{"formula": "amorphous SiO2 of ordinary density, built by bond switching", "case": "one Ne atom, at one cell's lowest site, centred 3.1 Å from the nearest atom of the undisturbed glass, closest contact Ne to O 3.10 Å", "xc": "r²SCAN on r²SCAN+rVV10 geometries", "remark": "not checked against measurements; the glass is a bond-switching model", "incorporation energy relative to the isolated gas species (negative if bound) [eV]": -0.08}
{"formula": "iridium", "sg": "Fm-3m, no. 225", "case": "Br–vacancy complex, Br coordinated by 12 Ir, vacancy formation energy included, Br from HBr releasing H2", "xc": "RPBE on rescaled r²SCAN geometries", "remark": "not checked against measurements", "energy of solution ΔE_sol (ZPE not included) [eV]": 5.25, "solution energy with zero-point vibrational energy (ZPVE) evaluated at the r2SCAN level [eV]": 5.24}
{"formula": "an extra Ca atom in amorphous SiOₓ with x = 1.5", "case": "charge +1, Fermi level at mid-gap, mean over cells' lowest sites", "xc": "DD-PBE0 on r²SCAN geometries", "remark": "not checked against measurements; the glass is a bond-switching model; the glass settled further in some cells", "E_sol vs. isolated Ca atom [eV]": -1.98}
{"formula": "single interstitial In atom in a-W2N", "case": "largest interstitial voids as initial sites, relaxed, arithmetic mean over sites", "xc": "PBEsol on r²SCAN geometries", "remark": "not checked against measurements; a learned potential made the glass; the glass settled further at some sites", "solution energy with bulk indium as the reference state [eV]": 0.89}
{"formula": "Hf", "sg": "P63/mmc", "case": "Co on Hf's site", "xc": "r2SCAN meta-GGA", "remark": "not checked against measurements", "impurity formation energy of Co with μ_Co = E_bulk(Co) [eV]": 0.86}
{"formula": "single interstitial Bi atom in a-Si3N4", "case": "net charge 0, mean of per-cell minimum-energy sites", "xc": "r2SCAN meta-GGA", "remark": "not checked against measurements; a learned potential made the glass; the guest binds to a flaw of the glass in some cells; charge or spin leaves the guest in some cells", "solution energy with bulk bismuth as the reference state [eV]": 3.91, "E_sol vs. isolated Bi atom [eV]": 1.63}
{"formula": "Ru-atom interstitial in amorphous SiCN:H film material with hydrogen concentration of 21 at.%", "case": "charge state +4, EF at midgap, averaged over the lowest-energy site of each cell", "xc": "PBEsol on r²SCAN geometries", "remark": "not checked against measurements; the glass is a bond-switching model; the guest binds to a flaw of the glass in some cells; the glass settled further in some cells; charge or spin leaves the guest in some cells; an electronic state is unsure; this method may prefer other sites", "solution energy with bulk ruthenium as the reference state [eV]": 7.90, "E_sol vs. isolated Ru atom [eV]": 0.14}
{"formula": "amorphous Si36F8O68 representing fluorosilicate glass (SiOF) with 7 at.% F", "case": "one N2 molecule, most stable location in one simulation box, center-to-nearest-atom distance in undisturbed glass: 3.18 Å, shortest contact: N···O 3.00 Å", "xc": "PBE0-D3(BJ) on r²SCAN+rVV10 geometries", "remark": "not checked against measurements; the glass is a bond-switching model", "incorporation energy relative to the isolated gas species (negative if bound) [eV]": -0.27}
{"formula": "MoP", "sg": "P-6m2", "case": "Co on P's site, rich limits set by the pure elements or spontaneous vacancies, ignoring other compounds", "xc": "optB86b-vdW on r²SCAN geometries", "remark": "not checked against measurements", "defect formation energy of dissolved Co, Mo-rich chemical potentials, bulk Co reference [eV]": 1.67, "defect formation energy of dissolved Co, P-rich chemical potentials, bulk Co reference [eV]": 3.04}
{"formula": "vanadium aluminium carbide", "sg": "P63/mmc, no. 194", "case": "Cu on the vanadium site", "xc": "RPBE on r²SCAN geometries", "remark": "not checked against measurements", "E_sol(Cu), μ_Cu = E_bulk(Cu), μ_V = E_bulk(V) [eV]": 2.47}
{"formula": "TiAl3", "sg": "I4/mmm", "case": "Pd on Al's site, the lowest of the inequivalent sites", "xc": "PBEsol on r²SCAN geometries", "remark": "not checked against measurements", "E_sol(Pd), μ_Pd = E_bulk(Pd), μ_Al = E_bulk(Al) [eV]": -0.25}
{"formula": "titanium diboride", "sg": "P6/mmm, no. 191", "case": "Co on the B site, Δμi ≤ 0 and vacancy E_f ≥ 0 as the only bounds on the rich limits, no limits from other compounds", "xc": "r2SCAN meta-GGA", "remark": "not checked against measurements; may not be converged with the cell's size", "defect formation energy of dissolved Co, Ti-rich chemical potentials, bulk Co reference [eV]": 2.21, "defect formation energy of dissolved Co, B-rich chemical potentials, bulk Co reference [eV]": 3.89}